Compound	Symmetry	System	Method	Remark	Result
MgZnO2	Pmc21	Ni on Mg's site, an ordered alloy	hybrid DFT (HSE06)	this method missed its lab check on levels	emission FWHM at 300 K for electron capture in charge state +1 0.71 eV
amorphous In-Ga oxide (In:Ga = 1:1)	-	Ga atom (bonded to 5 O; to 4 O without the defect; 3.98 Å from the defect) at an O vacancy (charge +2; the missing O was bonded to 1 In and 2 Ga; nearest metals Ga at 1.7 Å, Ga at 1.8 Å, In at 2.1 Å, Ga at 2.9 Å and Ga at 3.2 Å)	DFT (r2SCAN)	not checked against measurements; a learned potential made the glass; includes a lasting rearrangement of the glass; without the cell's charged background, about 0.2 eV higher per unit of positive charge; with the core hole its sign may differ	initial-state chemical shift of the Ga 1s binding energy from its mean in the defect-free film 0.36 eV; initial-state Ga 1s core-level binding energy shift relative to the same atom in the defect-free structure 0.20 eV